formula & case & functional & remark & result \\
\hline
defect of charge +2 consisting of holes self-trapped as a peroxide in an amorphous oxide of indium, gallium and zinc in the atomic ratio 10:1:1 & on atoms within a few Å of an O site at the top of the valence band, originally bonded to Ga at 1.90 Å, Zn at 2.07 Å, In at 2.20 Å, In at 2.27 Å & HSE06 & a learned potential made the glass; not checked against measurements, and a related check on crystals missed; one site in one model & transition level below conduction band (+2/0) 0.93 eV; transition level above valence band (+2/0) 1.01 eV \\
amorphous indium zinc oxide with an atomic In:Zn ratio of 1:1 & H atom (neighbours Zn at 1.63 Å (which has 3 O), Zn at 1.82 Å (4 O); nearest O at 2.62 and 2.63 Å) at interstitial H (charge -1; as H on metal; nearest metals Zn at 1.6 Å, Zn at 1.8 Å, In at 2.6 Å, In at 2.8 Å and Zn at 3.2 Å) & HSE06 on r2SCAN geometries & such values missed their lab check, which had only other elements; a learned potential made the glass; usually not the lowest form at this charge; includes a lasting rearrangement of the glass & quadrupole coupling C_Q of ²H 0.049 MHz; field-gradient asymmetry η 0.64 \\
heavily C-doped Si₃Ge (P-4m2) with 2.08% substitution on the Si sublattice (7.5×10²⁰ cm⁻³) & ordered alloy, periodic array of neutral dopants, site beside 4 Si, at the undoped r2SCAN lattice, site symmetry -42m, no spin-orbit coupling & TASK on r2SCAN geometries & not checked against measurements; another form is close in energy, and other methods may prefer it & calculated gap between the doped cell's filled and empty bands (at the sampled k-points) 0.743 eV \\
reaction SiN(CH3)2* → N(CH3)2* + Si* on Si-terminated TiSi(210) (axes b < c < a) & - & harmonic transition-state theory on rev-vdW-DF2 & this method missed its lab check on barriers & log10 of the forward rate constant in s⁻¹ (200 °C) 5.2; log10 of the forward rate constant in s⁻¹ (300 °C) 6.6; log10 of the forward rate constant in s⁻¹ (400 °C) 7.7; log10 of the backward rate constant in s⁻¹ (300 °C, per site at unit coverages) 9.0 \\